First-principles data

Calculations on PbSb2O6-type SrSb2O6 (P-31m) with PBE yield a conduction-band effective mass of 0.41 mₑ. With LDA, we obtain for rock-salt AgCl (+1% equibiaxial strain in (001), other strain components zero) a conduction-band effective mass of 0.25 mₑ. When unstrained AgCl (Fm-3m) is measured, the electron mass is 0.43 m_e (polaron mass, cyclotron resonance). Calculations on Ba2TiPbO6 (barium titanium lead oxide) (Amm2) ((001) plane strained biaxially by +1.5%) with PBE yield a conduction-band effective mass of 0.73 mₑ. With LDA, we obtain for Al2GaP2As (P3m1) (+3% equibiaxial strain in (10-10), other strain components zero) a conduction-band effective mass of 0.08 mₑ. Calculations on 24R-SiC ((0001) plane strained biaxially by +1.5%) with PBEsol yield a conduction-band effective mass of 0.42 mₑ. Experiment gives unstrained SiC (α, wurtzite, P63mc) an electron mass of 0.6 m_e. Calculations on Ga4Se3S (P3m1) (under uniaxial strain of +1% in the [1-100] direction) with PBEsol+D3(BJ) yield a conduction-band effective mass of 0.12 mₑ. Calculations on NaAg2Br2I (P3m1) with PBEsol yield a conduction-band effective mass of 0.22 mₑ. With GFN1-xTB (tight binding), we obtain for W3MoSe8 (P-6m2) (-1% biaxial strain in the (0001) plane) a conduction-band effective mass of 0.80 mₑ.